CoRu₃Ni₂Si₃ in I4̄m2, No. 119 was studied in PBEsol, where its magnetic moment per atom equals 0.19 μB per atom.

Within PBE, ScHfFe₄ in F4̄3m, No. 216 is found to have a magnetic moment per atom of 0.99 μB per atom.

Within revPBE, CdTiH₃F₃ in Pmmm, No. 47 (+2.4% uniaxial strain along [010]) is found to have a magnetic moment per atom of 0.05 μB per atom.

Fe₆TeSe₅ in R3, No. 146 (at 2 GPa) was studied in LDA, where its magnetic moment per atom equals 0.00 μB per atom.

Within PBE, Zr₆Mn₈Ni₈Ge₇ in Fm3̄m, No. 225 is found to have a magnetic moment per atom of 0.17 μB per atom.

WReSSe₃ in P3m1, No. 156 (at 1 GPa) was studied in r2SCAN+rVV10, where its magnetic moment per atom equals 0.15 μB per atom.

Within AM05, Fe₂Co₃Ag₃ in P4mm, No. 99 (+2.4% uniaxial strain along [100]) is found to have a magnetic moment per atom of 1.34 μB per atom.

Within PBEsol, LuVHg in Fmm2 (-1% biaxial strain in the (010) plane) is found to have a magnetic moment per atom of 0.00 μB per atom.

Gd₂O₃ in P6/mmm, No. 191 was studied in LDA, where its magnetic moment per atom equals 2.80 μB per atom.

Fe5Co3PtNi in Amm2 (+1% biaxial strain in the (001) plane) was studied in PBEsol, where its magnetic moment per atom equals 1.82 μB per atom.

Mn₃RuSi₄ in R3, No. 146 (at 4 GPa) was studied in optB86b-vdW, where its magnetic moment per atom equals 0.35 μB per atom.

Within PBEsol, Fe₃Co₇ in Amm2, No. 38 (+1% biaxial strain in the (001) plane) is found to have a magnetic moment per atom of 1.79 μB per atom.